Computed values

Formula; Symmetry; Theory; Result
K3As7; P2_1/m, no. 11; r2SCAN+rVV10; "ρ 3.42 g cm⁻³; decomposition energy ΔEd (compound minus competing phases) 43 meV per atom; cohesive energy per atom 2.82 eV/atom"
U2CuP3S; P4/nmm, no. 129; r2SCAN; "ρ 8.59 g cm⁻³; decomposition energy ΔEd (compound minus competing phases) 8 meV per atom; cohesive energy per atom 5.08 eV/atom; electronic density of states at the Fermi level N(EF) 0.48 per eV per atom"